DFT results

Compound, Functional, "d_TS(C-H), breaking bond [Å]", "ν‡ (magnitude of the imaginary frequency, fixed slab) [cm-1]", net adsorbate charge at the transition state from Bader analysis [e], Zero-point energy contribution to the forward activation barrier [eV]
"H-transfer step from adsorbed CH₂OH to the Mo(321) surface, CH₂OH* → CHOH* + H*", rev-vdW-DF2, 1.53, 933, -0.84, -0.16